Simulation summary

single F-for-Ni substitution (site depth 0.7 Å) in Ni-terminated δ-Ni$_{2}$Si(100), unit cell with b < a < c, F leaves the site during geometry optimization | rev-vdW-DF2 | F z-coordinate relative to the top atoms of the clean slab (positive towards vacuum) 0.87 Å | off-centre displacement of the fluorine atom 2.10 Å | shortest F–Si distance 1.64 Å | F Bader charge -0.86 e | greatest distance moved by a host atom 0.22 Å
gaseous FeCl2(CO)3⁺, sextet, cation of: tricarbonyldichloroiron | ωB97X-D3(BJ) (remark: a ground state's spin is unsure) | net atomic charge of iron in the Hirshfeld scheme 0.45 e | Hirshfeld charge per Cl atom -0.06 e | minimum Hirshfeld charge on a single CO ligand 0.21 e | maximum Hirshfeld partial charge among the CO ligands 0.25 e | Hirshfeld N$_{α}$ − N$_{β}$ for the Fe atom 3.97 | Hirshfeld atomic spin population of each Cl 0.41
gaseous CF3SF5⁺, doublet, in loosely held pieces, cation of: trifluoromethylsulfur pentafluoride | ωB97X-D3(BJ) | zero-point energy E$_{ZP}$ 0.833 eV
HiPr-amd adsorbed on Co/Si-terminated CoSi2(110), HiPr-amd: N,N'-diisopropylacetamidine | detailed balance with unit sticking on optB88-vdW//rev-vdW-DF2 (remark: the same calculation in rev-vdW-DF2 missed its lab check on binding energies) | log10(k$_{des}$/s⁻¹) at 200 °C 1.4 | log10(k$_{des}$/s⁻¹) at 300 °C 4.7 | log10(k$_{des}$/s⁻¹) at 400 °C 7.0
dissociation of GaCl$_{2}$(NSi$_{2}$H$_{6}$) into GaCl(NSi$_{2}$H$_{6}$) and Cl in the gas phase | r²SCAN-D4//ωB97X-D3(BJ) (remark: not checked against measurements) | 0 K bond dissociation energy 4.21 eV
HF adsorbed at the Ru/Si-terminated (110) face of CsCl-type RuSi | detailed balance with unit sticking on rev-vdW-DF2 (remark: this method missed its lab check on binding energies) | log10(k$_{des}$/s⁻¹) at 200 °C 11.7 | log10(k$_{des}$/s⁻¹) at 300 °C 11.9 | log10(k$_{des}$/s⁻¹) at 400 °C 12.0
α-Al2O3 (R-3c), interstitial Pd | r²SCAN | minimum Pd–O interatomic distance in charge state +2 2.09 Å | minimum Pd–O interatomic distance in charge state +1 2.07 Å | minimum Pd–O interatomic distance in charge state 0 2.04 Å | minimum Pd–Al interatomic distance in charge state -2 2.18 Å
dissociation of TaO(OH)$_{3}$ into Ta(OH)$_{3}$ and O in the gas phase | B2GP-PLYP-D3(BJ)//ωB97X-D3(BJ) (remark: not checked against measurements) | 0 K bond dissociation energy 8.16 eV
HfO$_{2}$:Sn (Pca2₁, Sn on 6.25% of cation sites), (111)-oriented film at +2% biaxial strain, single Hf$_{30}$Sn$_{2}$O$_{64}$ special quasirandom structure | r²SCAN+rVV10 (remark: not checked against measurements) | cell parameter a 5.296 Å | cell parameter b 5.053 Å | cell parameter c 5.076 Å
O vacancy near the interface of the (001) face of monoclinic HfO$_{2}$ on amorphous SiO$_{2}$, a-SiO$_{2}$ side, 3.4 Å from interface 1, site with 2 Si nearest neighbors | HSE06 (remark: one site in one model) | total spin moment in charge state +1 1 μ_B | d$_{min}$(Si–Si) across the vacancy, q = +1 5.26 Å | largest atomic Hirshfeld spin population, on Si, charge state +1 0.70 μ_B
gaseous SiI(NMe2)2, name: bis(dimethylamido)iodosilicon | binary-encounter-Bethe (BEB) theory on Hartree-Fock orbitals with an ωB97M-V threshold (remark: not checked against measurements) | total electron-impact ionization cross section at 8 eV 0.204 Å² | total electron-impact ionization cross section at 10 eV 0.709 Å² | total electron-impact ionization cross section at 12 eV 2.12 Å² | total electron-impact ionization cross section at 15 eV 4.59 Å² | total electron-impact ionization cross section at 20 eV 9.59 Å² | total electron-impact ionization cross section at 30 eV 16.8 Å²
surface step ScBr$_{2}$* + H* → ScBr* + HBr* on the Al/Sc-terminated (111) face of Al$_{3}$Sc | rev-vdW-DF2 (remark: this method puts whole depositions too far uphill) | energy change of the surface reaction, each species adsorbed on its own 2.73 eV
normally bonded O atom near the interface of amorphous Al$_{2}$O$_{3}$ on bixbyite In$_{2}$O$_{3}$(001), 1.2 Å into the amorphous Al2O3 from interface 1, total charge +1, reaction: O-H → H on another O, sought towards the channel's middle | HSE06 (remark: one path at one site in one model; the products have a lower arrangement; not checked against measurements) | energy of the transition state relative to the final state 0.13 eV | ΔE$_{rxn}$ 1.07 eV
Me-amd overlayer on the Rh(111) surface, 1.57 nm² cell, Me-amd: N,N'-dimethylacetamidinate | r²SCAN+rVV10//rev-vdW-DF2 (remark: not checked against measurements; a forced packing, past saturation; the slab's lower magnetic state isn't used) | coverage-dependent average formation energy per adsorbate, θ = 4.5 nm⁻², relative to CH$_{4}$, NH$_{3}$ and H$_{2}$ in the gas phase 4.41 eV
the gas-phase abstraction Co(tmeda)Cl2 + CH3 → Co(CH3N(CH3)CH2CHN(CH3)CH3)Cl2 + CH4, tmeda: tetramethylethylenediamine | PBE0-D3(BJ)//ωB97X-D3(BJ) (remark: the same calculation in ωB97M-V missed its lab check on activation energies; spin-contaminated) | activation enthalpy ΔH‡ at 298 K for the triplet pathway from isolated reactants 24.5 kJ mol⁻¹
initially bare Ni(100), after adsorbing 16.7 N per nm², reaction 1/2 N2(g) → N(surface), 0.96 nm² cell | RPBE//r²SCAN+rVV10 (remark: r2SCAN+rVV10 missed its lab check; a rebuilt layer, which a real surface needn't reach; its electronic state is in doubt) | integral reaction energy at this coverage, averaged from zero coverage 0.16 eV | avg. reaction energy, initial coverage 12.5 nm⁻², final coverage as stated 0.29 eV
ZrCl$_{4}$ adsorbed on bare θ-TaN(0001), ending in Ta, coverage 1.12 per nm², reacted: split into ZrCl2 (on Ta) and 2 × Cl (on Ta), 2 Zr-Cl bonds opened | r²SCAN+rVV10 (remark: this method missed its lab check; the surface is metastable, as it has a lower form; other products may be lower) | E$_{ads}$ for reactive adsorption from the gas phase (negative if exothermic) -4.70 eV
LiC$_{6}$ (P6/mmm) | LAK (remark: not checked against measurements) | ρ₀λ product along a (constant mean free path approximation) 9.41 ×10⁻¹⁶ Ω m² | (ρ₀λ)_c, constant mean free path 41.0 ×10⁻¹⁶ Ω m² | orientation-averaged ρ₀λ figure of merit in the constant-mean-free-path approximation 12.7 ×10⁻¹⁶ Ω m²
short-circuited W(110)/Pca2_1-Hf$_{0.5}$Zr$_{0.5}$O$_{2}$(001)/W(110) heterostructure, 8 cation planes thick, ordered alloy, bcc W strained to fit the film, abrupt single-domain model, polarization counted from cubic fluorite, with Nb in place of all the outermost cations and 1/2 O added for each outermost cation at its top interface, polarized toward the top interface, at the interface that the polarization points toward | r²SCAN+rVV10 (remark: not checked against measurements) | 2D density of O(film)···W(electrode) close contacts 15.1 per nm² | minimum distance between O in the film and W in the electrode 1.98 Å | mean separation of film O and electrode W atoms in contact across the interface 2.12 Å | 2D density of Nb(film)···W(electrode) close contacts 26.5 per nm² | minimum distance between Nb in the film and W in the electrode 2.67 Å | mean separation of film Nb and electrode W atoms in contact across the interface 3.20 Å
wurtzite Al0.67Sc0.33N with Ca on 4.17% of the cation sites and O on 4.17% of the anion sites, stress-free, one quasi-random Al30Sc16Ca2N46O2 cell, single domain | HSE06 (remark: not checked against measurements) | piezoelectric modulus e$_{33}$ 2.90 C/m² | piezoelectric modulus e$_{31}$ -0.79 C/m² | piezoelectric modulus e$_{15}$ -0.22 C/m² | substrate-clamped piezoelectric coefficient (e$_{31}$,f) -2.90 C/m²
a 5-layer stack of MoS2 in AbA BcB CaC BcB AbA stacking, sites lettered from the bottom, anions in capitals | LDA (remark: not checked against measurements) | average electrostatic potential at the atoms of layer 2 relative to those of layer 1 (layers numbered from the bottom) -68.8 mV | average electrostatic potential at the atoms of layer 3 relative to those of layer 2 (layers numbered from the bottom) -80.4 mV | average electrostatic potential at the atoms of layer 4 relative to those of layer 3 (layers numbered from the bottom) 80.4 mV | average electrostatic potential at the atoms of layer 5 relative to those of layer 4 (layers numbered from the bottom) 68.8 mV
amorphous multicomponent oxide with In, Ga and Zn cations in a mole ratio of 1:3:2, O atom (bonded to 2 Ga and 2 Zn; 3.55 Å from the defect) at interstitial H (charge +1; as a hydroxyl; nearest metals Zn at 2.4 Å, Zn at 2.5 Å, Ga at 2.6 Å, Zn at 2.7 Å and In at 2.7 Å) | LAK on r²SCAN geometries (remark: such values missed their lab check; a learned potential made the glass) | C_Q(¹⁷O) -2.11 MHz
a shorted capacitor of polar (Pca21) HfO2 (001) between C-ended TaC(111) electrodes, 8 cation planes thick, rock-salt TaC strained to fit the film, single domain, polarization counted from cubic fluorite, planes counted from the interface that the polarization points away from | r²SCAN+rVV10 (remark: not checked against measurements; an electrode reconstructed; an interface reacted) | mean Bader charge per cation in cation plane 7 2.65 e | mean Bader charge per cation in cation plane 8 2.51 e
H/Si(110) surface, H-covered everywhere but the reaction site, reaction SiH3CH3(g) → SiH3* + CH3* (dissociative adsorption) at two bonded surface atoms (bare Si and bare Si), surface cell area 1.25 nm² | transition-state theory on HSE06-D3(BJ)//r²SCAN+rVV10 with a CCSD(T) cluster correction (remark: r2SCAN+rVV10 missed its lab check on barriers) | log rate (base 10, s⁻¹ per free site) with the gas at 1 Torr as the initial state, at 400 °C -6.1 | log rate (base 10, s⁻¹ per free site) with the gas at 1 Torr as the initial state, at 600 °C -4.3 | log rate (base 10, s⁻¹ per free site) with the gas at 1 Torr as the initial state, at 800 °C -3.1 | log rate (base 10, s⁻¹ per free site) with the gas at 1 Torr as the initial state, at 1000 °C -2.3 | log k (base 10, s⁻¹) referenced to the adsorbed state, T = 400 °C 1.8 | log k (base 10, s⁻¹) referenced to the adsorbed state, T = 600 °C 4.2
AlFI$_{2}$* on Al/Ir-terminated IrAl(110) | RPBE//rev-vdW-DF2 (remark: the same calculation in rev-vdW-DF2 missed its lab check; some starts fell apart, so it may be short-lived) | E$_{ads}$ (negative if bound) -2.01 eV | E$_{f}$ (vs. Al(s), HF(g), HI(g), H$_{2}$(g)) -4.97 eV
amorphous multicomponent oxide with In, Ga and Zn cations in a mole ratio of 3:1:1, O atom (bonded to 3 In and 1 Zn; 2.77 Å from the defect) at an O vacancy holding two H (charge 0; as two H on metals; the missing O was bonded to 2 In and 2 Zn; nearest metals Zn at 1.9 Å, In at 2.2 Å, Zn at 2.5 Å, In at 2.5 Å and Zn at 3.0 Å) | HSE06 on r²SCAN geometries (remark: such values missed their lab check; a learned potential made the glass) | C_Q(¹⁷O) 2.33 MHz
copper (Cu) (Fm$\bar{3}$m), step running along the [001] direction on the (110) facet, non-reconstructed (320) vicinal slab, 1 ML step height, 6.3 Å terrace width | RPBE on rescaled PBEsol geometries (remark: the same calculation in r2SCAN+rVV10 missed its lab check) | formation energy per step-edge period 123 meV | E$_{step}$ per unit length 33.3 meV/Å
the reaction N2H4* → 2 NH2* on Ru(0001) precovered with 1.3 (EtCp) per nm², 1.59 nm² cell | RPBE//rev-vdW-DF2 (remark: the clean surface's cell may differ in width) | difference in gas-referenced transition-state energy between the covered and clean surfaces (covered − clean) 0.43 eV
wurtzite CoO(0001) with 5.7 bridging OH per nm² (a model of native cobalt oxide), reaction [C6H5N]H* + Ru(EtCp)2 → [C6H5N]Ru(EtCp)* + EtCpH (Ru(EtCp)2 = bis(ethylcyclopentadienyl)ruthenium) at a full inhibitor layer of aniline (bound by aniline + OH* → C6H6N* + H2O; 3.6 per nm²), 1.40 nm² surface unit cell | rev-vdW-DF2//r²SCAN+rVV10 (remark: not checked against measurements; from a constrained structure, not a true saddle; this method nearly closes the oxide's gap) | ΔE$_{TS}$ (vs. separated reactants) 4.86 eV | activation barrier relative to the adsorbed state 5.47 eV
amorphous HfO$_{2}$ film surface with an areal OH density of 6.7/nm², reaction APTES → C9H22NO3Si* + H* (by N-H scission; APTES = (3-aminopropyl)triethoxysilane), A = 1.19 nm², P = 10 Pa | transition-state theory on optB88-vdW//r²SCAN+rVV10 (remark: r2SCAN+rVV10 missed its lab check on sticking probabilities; a higher saddle may lie on the way; an unconfirmed saddle; one patch of a glass that a learned potential made; with estimated vibrations) | log10 of the rate constant from the adsorbed state in s⁻¹ at 250 °C -0.4
Al$_{3}$Ti ALD (thermal, substrate: Al-terminated Al$_{3}$Ti(110), pulse 1: TiBr$_{4}$, pulse 2: AlH$_{3}$(N(CH$_{3}$)$_{3}$)), doses: 10 Pa for 2 s then 100 Pa for 10 s, with 5 s purges | a mean-field microkinetic model on r²SCAN+rVV10//rev-vdW-DF2 (worse than guessing on published processes) (remark: this model missed its lab check; some by-products' volatility is assumed; saturation is unsure, as dense layers rebuild the surface; the cycles deposit an excess of the co-reactant's metal; the co-reactant alone keeps depositing its own metal) | net growth per cycle (GPC) of Al at 100 °C 53000 atoms/nm² | net growth per cycle (GPC) of Ti at 100 °C 0.00 atoms/nm²
reaction of H$_{3}$PO$_{4}$(aq) with the low-k SiOCH model cluster Si(OSiH$_{3}$)(CH$_{3}$)$_{2}$-OSiH$_{3}$ that cleaves the Si–O bond, microsolvated by 3 additional H2O, c(etchant) = 1 mol/L, direct path without an adduct | ωB97M-V/SMD//B3LYP-D4 (remark: this method missed its lab check) | activation free energy at 25 °C (largest rise from the reactants or any earlier minimum) 94.0 kJ mol⁻¹ | log10 of the Eyring rate constant per bond (s⁻¹) at 25 °C and 1 M etchant -3.7 | per-bond log_10(k$_{TST}$/L mol⁻¹ s⁻¹) at 25 °C in the dilute limit -3.7